Simulation summary

LDA + Kubo-Greenwood on PBEsol geometries gives randomly placed Ga atoms on Al sites in Al (space group Fm-3m) (5.8 per 100 lattice sites, atoms at rest, averaged over directions) (remark: the extrapolation to zero broadening is over 20% unsure) a residual resistivity ρ_0 of 1.1 μΩ-cm and a ρ_res/c (c = defect concentration) of 0.19 μΩ cm per % of sites.
DD-PBE0 on HSE06 geometries gives As on N's site next to B on Ga's site in wurtzite GaN (space group P63mc) (charge +1, spin 1/2, about Cs symmetry, nucleus: Ga with 3 N at 1.92 to 1.93 Å and 1 As at 2.31 Å, 2.31 Å from the atom with the most spin, mean of 2 alike) a ⁶⁹Ga quadrupole coupling constant of 13.0 MHz and a net spin within the atom's Voronoi cell of 0.014 electrons.